Calculated properties

GeTa$_2$O$_6$ (space group Cc, #9) by r2SCAN → orientation-averaged linear CTE (100 K) 0.9 ppm/°C, orientation-averaged linear CTE (200 K) 2.4 ppm/°C, orientation-averaged linear CTE (300 K) 3.4 ppm/°C, orientation-averaged linear CTE (400 K) 4.0 ppm/°C, orientation-averaged linear CTE (500 K) 4.3 ppm/°C, orientation-averaged linear CTE (700 K) 4.7 ppm/°C
lanthanum yttrium oxide (space group P2$_1$/m, #11), electrons as charge carriers by HSE06 + spin-orbit coupling → Seebeck coefficient α for a doping density of 1e+18/cm³ at room temperature -435 μV K⁻¹, Seebeck coefficient α for a doping density of 1e+19/cm³ at room temperature -242 μV K⁻¹, Seebeck coefficient α for a doping density of 1e+20/cm³ at room temperature -85 μV K⁻¹, Seebeck coefficient α for a doping density of 1e+21/cm³ at room temperature -19 μV K⁻¹